We ran MACE-MPA-0+D3(BJ) (machine-learned potential) on Li<sub>2</sub>NiH<sub>4</sub> (I4/mmm) and found that its wavenumber of the lowest-lying optical phonon at the Brillouin zone centre (negative if imaginary) is 295.5 cm-1.